Computed values

compound & system & theory & remark & result \\
\hline
Ga_Si near the Si$_3$N$_4$/GaN heterointerface on the polar faces & 1.7 Å into the amorphous Si3N4 from interface 1, the Ga face, (0001), of GaN against Si3N4, at a site bonded to 4 N & HSE06 & one site in one model & total spin moment in charge state +1 0.00 Bohr magnetons; shortest bond distance from the Ga atom, to a neighbouring N, charge state +1 1.802 angstrom; IAO charge on the gallium atom (q = +1) 0.93 e \\
C on Si's site near the interface of SiO2 on 4H-SiC(11-20) & 0.9 Å into the 4H-SiC from interface 1, at a site bonded to 3 C + 1 O & HSE06 & one site in one model & total spin moment in charge state 0 0.00 Bohr magnetons; shortest bond distance from the C atom, to a neighbouring O, charge state 0 1.418 angstrom; IAO charge on the carbon atom (q = 0) 0.28 e \\
N_O near the SiO$_2$/GaN heterointerface on the polar faces & 2.0 Å into the amorphous SiO2 from interface 2, the N face, (000-1), of GaN against SiO2, at a site bonded to 1 Ga + 1 Si & HSE06 & one site in one model & total spin moment in charge state -1 0.00 Bohr magnetons; shortest bond distance from the N atom, to a neighbouring Si, charge state -1 1.664 angstrom; IAO charge on the nitrogen atom (q = -1) -1.07 e \\
free-standing graphene with a Stone-Wales defect and one N atom & where it lands & RPBE-D3(0) on r²SCAN+rVV10 geometries & bonds of the sheet break open & net spin magnetic moment μ$_s$ 1 Bohr magnetons \\
missing O atom near the interface of a SiO$_2$ film on Ge(001) & 0.7 Å into the amorphous SiO2 from interface 2, at a site bonded to 1 Ge + 1 Si & HSE06 & one site in one model & total spin moment in charge state +1 1 Bohr magnetons; smallest Si-Ge spacing across the vacancy for defect charge +1 3.84 angstrom; maximum on-site spin moment from Hirshfeld partitioning, on Ge, charge state +1 0.47 Bohr magnetons \\
single Cr atom adsorbed on suspended single-layer black phosphorus & - & HSE06 & the same atoms are lower as another defect; such sites, shapes and spins missed their lab check & total magnetic moment (spin only) in charge state +1 5 Bohr magnetons; nearest-neighbor distance of the Cr atom (to P) in the +1 charge state 2.46 angstrom; h_Cr above the outer atomic plane (q = +1) 1.42 angstrom; Bader charge of Cr for the defect in charge state +1 0.81 e; nearest-neighbor distance of the Cr atom (to P) in the 0 charge state 2.48 angstrom; h_Cr above the outer atomic plane (q = 0) 1.53 angstrom \\
Mo on Al's site near the interface of amorphous Al2O3 on amorphous InGaZnO4 & 0.6 Å into the amorphous Al2O3 from interface 2, at a site bonded to 4 O & HSE06 & one site in one model & total spin moment in charge state +2 1 Bohr magnetons; shortest bond distance from the Mo atom, to a neighbouring O, charge state +2 1.751 angstrom; IAO charge on the molybdenum atom (q = +2) 1.80 e; maximum on-site spin moment from Hirshfeld partitioning, on Mo, charge state +2 0.76 Bohr magnetons \\
O vacancy near the SiO$_2$/Si$_{0.75}$Ge$_{0.25}$(110) interface, Si$_{0.75}$Ge$_{0.25}$ coherently strained to Si & 3.5 Å into the amorphous SiO2 from interface 1, at a site bonded to 2 Si & HSE06 & one site in one model & total spin moment in charge state 0 0.00 Bohr magnetons; nearest Si–Si spacing across the vacancy for q = 0 2.43 angstrom \\
Zn on Si's site near the interface of amorphous SiO2 on amorphous InGaZnO4 & 1.0 Å into the amorphous SiO2 from interface 1, at a site bonded to 4 O & HSE06 & one site in one model & total spin moment in charge state +1 1 Bohr magnetons; shortest bond distance from the Zn atom, to a neighbouring O, charge state +1 1.784 angstrom; IAO charge on the zinc atom (q = +1) 1.50 e; maximum on-site spin moment from Hirshfeld partitioning, on O, charge state +1 0.56 Bohr magnetons \\
Al-decorated O vacancy (2 adjacent Hf replaced with 2 Al) in the vicinity of the a-HfO$_2$-on-a-InGaZnO$_4$ interface & 0.0 Å into the amorphous HfO2 from interface 1 & HSE06 & one site in one model & total spin moment in charge state 0 0.00 Bohr magnetons \\
one Br atom on free-standing graphene with a 21.8° tilt boundary of pentagons and heptagons & where it lands & HSE06-D3(BJ) on r²SCAN+rVV10 geometries & the spin state depends on the k-mesh & net spin magnetic moment μ$_s$ 1 Bohr magnetons \\
H interstitial near the amorphous Al$_2$O$_3$/monolayer MoS$_2$ interface & 5.7 Å into the amorphous Al2O3 from interface 2, bonded to 1 O at charge +1, bonded to 2 Al at charge -1 & HSE06+D3(BJ) & one site in one model & total spin moment in charge state -1 0.00 Bohr magnetons; shortest bond distance from the H atom, to a neighbouring Al, charge state -1 1.654 angstrom; IAO charge on the hydrogen atom (q = -1) -0.26 e \\
S-decorated O vacancy near the interface of amorphous Al$_2$O$_3$ on amorphous InGa$_3$Zn$_2$O$_8$ & 0.3 Å into the amorphous InGa3Zn2O8 from interface 1 & HSE06 & one site in one model; the passivant doesn't stay bonded at the defect; its depth differs with its charge & total spin moment in charge state +5 1 Bohr magnetons; shortest bond distance from the S atom, to a neighbouring O, charge state +5 1.502 angstrom; IAO charge on the sulfur atom (q = +5) 1.25 e; maximum on-site spin moment from Hirshfeld partitioning, on S, charge state +5 0.50 Bohr magnetons \\
missing N atom near the interface of an Al$_2$O$_3$ film on Al$_{0.25}$Ga$_{0.75}$N(0001) & 6.1 Å into the Al0.25Ga0.75N from interface 2, the N face, (000-1), of Al0.25Ga0.75N against Al2O3, at a site bonded to 4 Ga & HSE06 & one site in one model & total spin moment in charge state +2 1 Bohr magnetons; nearest Ga–Ga spacing across the vacancy for q = +2 3.48 angstrom; maximum on-site spin moment from Hirshfeld partitioning, on Ga, charge state +2 0.18 Bohr magnetons \\
an O vacancy near the interface of GeO2 on Ge(111) & 2.3 Å into the amorphous GeO2 from interface 1, at a site bonded to 2 Ge & HSE06 & one site in one model & total spin moment in charge state 0 0.00 Bohr magnetons; nearest Ge–Ge spacing across the vacancy for q = 0 2.53 angstrom \\
missing As atom near the interface of a HfO$_2$ film on GaAs(110) & 0.9 Å into the GaAs from interface 1, the upper (110) face of GaAs against HfO2, at a site bonded to 3 Ga + 1 Hf & HSE06 & one site in one model & total spin moment in charge state +2 1 Bohr magnetons; smallest Ga-Hf spacing across the vacancy for defect charge +2 3.20 angstrom; maximum on-site spin moment from Hirshfeld partitioning, on Ga, charge state +2 0.44 Bohr magnetons \\
In on Si's site with added H near the interface of pseudomorphic Si0.75Ge0.25 on Si(001) & 3.4 Å into the Si from interface 1 & HSE06 & one site in one model & total spin moment in charge state 0 0.00 Bohr magnetons \\
an As vacancy near the interface of pseudomorphic In0.5Ga0.5As on InP(001) & 3.7 Å into the In0.5Ga0.5As from interface 1, at a site bonded to 2 Ga + 2 In & HSE06 & one site in one model; the defect moves or rebonds away from this site & total spin moment in charge state -3 0.00 Bohr magnetons; smallest Ga-In spacing across the vacancy for defect charge -3 2.66 angstrom \\
one Se atom on free-standing graphene with a four-atom hole (one C and its three neighbours) & at the transition state for passing through & r²SCAN+rVV10 & bonds of the sheet break open & net spin magnetic moment μ$_s$ 0.00 Bohr magnetons \\
V_O–H complex near the Si(001)/SiO$_2$ interface & 0.5 Å into the amorphous SiO2 from interface 1 & HSE06 & one site in one model; the passivant doesn't stay bonded at the defect; its rebonding leaves an atom further out short of a bond & total spin moment in charge state +2 1 Bohr magnetons; shortest bond distance from the H atom, to a neighbouring O, charge state +2 0.989 angstrom; IAO charge on the hydrogen atom (q = +2) 0.42 e; maximum on-site spin moment from Hirshfeld partitioning, on Si, charge state +2 0.57 Bohr magnetons \\
interstitial H near the Si(001)/HfSiO$_4$ interface & 0.2 Å into the amorphous HfSiO4 from interface 2, the lower (001) face of Si against HfSiO4, bonded to 2 Si at charge +1, bonded to 1 Si at charge -1 & HSE06 & one site in one model & total spin moment in charge state +1 0.00 Bohr magnetons; shortest bond distance from the H atom, to a neighbouring Si, charge state +1 1.651 angstrom; IAO charge on the hydrogen atom (q = +1) -0.14 e \\
Y dissolved interstitially in a-Si:H with 10% H & charge +1, mean over cells' lowest sites & r2SCAN & a learned potential made the glass & total spin moment M$_{tot}$ 0.0 Bohr magnetons \\
an O vacancy with added H near the interface of SiO2 on relaxed Si0.5Ge0.5(001) & 0.0 Å into the amorphous SiO2 from interface 1 & HSE06 & one site in one model & total spin moment in charge state +1 0.00 Bohr magnetons; shortest bond distance from the H atom, to a neighbouring Si, charge state +1 1.634 angstrom; IAO charge on the hydrogen atom (q = +1) -0.21 e \\
H-decorated O vacancy near the interface of amorphous ZrO$_2$ on amorphous Al$_2$O$_3$ & 1.8 Å into the amorphous ZrO2 from interface 1 & HSE06 & one site in one model; the passivant doesn't stay bonded at the defect; its depth differs with its charge & total spin moment in charge state +3 0.00 Bohr magnetons; shortest bond distance from the H atom, to a neighbouring O, charge state +3 0.997 angstrom; IAO charge on the hydrogen atom (q = +3) 0.36 e \\